DFT results

* rhombohedral HfSi₅N₈ (R-3m, no. 166): PBEsol static εr 20.9